Calculated properties

Compound, Space group, Theory, Result
AuCu2Sc, I4/mmm, r2SCAN, mean Bader atomic volume of scandium 10.1 Å³; mean Bader atomic volume of copper 14.2 Å³; mean Bader atomic volume of gold 21.9 Å³
Rh7La3P2, Cmmm, r2SCAN, mean Bader atomic volume of lanthanum 19.2 Å³; mean Bader atomic volume of rhodium 18.8 Å³; mean Bader atomic volume of phosphorus 13.8 Å³
Bi4Ni5Mg4, R3m, r2SCAN, mean Bader atomic volume of magnesium 6.3 Å³; mean Bader atomic volume of nickel 18.5 Å³; mean Bader atomic volume of bismuth 30.9 Å³
Sr2LaInSe4, P2/m, r²SCAN+rVV10, mean Bader atomic volume of strontium 19.8 Å³; mean Bader atomic volume of lanthanum 22.9 Å³; mean Bader atomic volume of indium 27.7 Å³; mean Bader atomic volume of selenium 38.4 Å³
BiAuOS, P21, r2SCAN, mean Bader atomic volume of bismuth 19.3 Å³; mean Bader atomic volume of gold 28.4 Å³; mean Bader atomic volume of oxygen 13.3 Å³; mean Bader atomic volume of sulfur 25.0 Å³
Sr6Se5S, C2/m, r²SCAN+rVV10, mean Bader atomic volume of strontium 19.4 Å³; mean Bader atomic volume of selenium 40.9 Å³; mean Bader atomic volume of sulfur 37.4 Å³
GaScTl2Cl6, R-3, r²SCAN+rVV10, mean Bader atomic volume of thallium 32.5 Å³; mean Bader atomic volume of scandium 9.5 Å³; mean Bader atomic volume of gallium 22.2 Å³; mean Bader atomic volume of chlorine 30.3 Å³
OsAgLi2Cl8, P-1, r²SCAN+rVV10, mean Bader atomic volume of lithium 3.8 Å³; mean Bader atomic volume of silver 19.4 Å³; mean Bader atomic volume of osmium 13.1 Å³; mean Bader atomic volume of chlorine 28.6 Å³
ZnH2P2O7, C2/c, r2SCAN, mean Bader atomic volume of zinc 8.8 Å³; mean Bader atomic volume of hydrogen 1.3 Å³; mean Bader atomic volume of phosphorus 2.8 Å³; mean Bader atomic volume of oxygen 15.0 Å³
Pt5InSn, P4/mmm, r2SCAN, mean Bader atomic volume of platinum 18.9 Å³; mean Bader atomic volume of indium 12.7 Å³; mean Bader atomic volume of tin 15.5 Å³
Zn3CuSc, P2_1/m, r2SCAN, mean Bader atomic volume of scandium 11.8 Å³; mean Bader atomic volume of copper 15.1 Å³; mean Bader atomic volume of zinc 16.4 Å³
AgMgCaSr, F-43m, r2SCAN, mean Bader atomic volume of strontium 22.6 Å³; mean Bader atomic volume of calcium 17.9 Å³; mean Bader atomic volume of magnesium 37.6 Å³; mean Bader atomic volume of silver 43.8 Å³
C8H24F6N2Tc, R-3, r²SCAN+rVV10, mean Bader atomic volume of nitrogen 7.3 Å³; mean Bader atomic volume of hydrogen 5.5 Å³; mean Bader atomic volume of technetium 10.4 Å³; mean Bader atomic volume of carbon 9.5 Å³; mean Bader atomic volume of fluorine 15.2 Å³
In2AuS3Cl, R-3m, r2SCAN, mean Bader atomic volume of gold 24.8 Å³; mean Bader atomic volume of indium 15.5 Å³; mean Bader atomic volume of sulfur 26.0 Å³; mean Bader atomic volume of chlorine 28.9 Å³
Hf2ZnAl3, R-3m, r2SCAN, mean Bader atomic volume of hafnium 17.3 Å³; mean Bader atomic volume of zinc 19.8 Å³; mean Bader atomic volume of aluminum 15.4 Å³
UMg2Tl3Te6, C2/m, r²SCAN+rVV10, mean Bader atomic volume of thallium 31.3 Å³; mean Bader atomic volume of magnesium 7.0 Å³; mean Bader atomic volume of uranium 22.0 Å³; mean Bader atomic volume of tellurium 42.6 Å³